Within r²SCAN on HSE06 geometries, C_O–Y_Zr in monoclinic zirconia (charge 0, spin 1/2, on the O site with 3 Zr at a mean 2.09 Å, about C1 symmetry, nucleus: O with 3 Zr at 2.04 to 2.15 Å, 2.74 Å from the atom with the most spin) is found to have a net spin on the atom (in its Voronoi cell) of 0.032 electrons.